DFT results

Measurements on Ta (Im-3m) find a mean surface energy of 2.5 J/m² (solid-vapor, at the melting point). We ran PET-MAD-S 1.6 (machine-learned potential) on body-centered cubic elemental tantalum(111) (d<sub>slab</sub> = 22.0 Å) and found that its surface energy is 2.98 J/m2.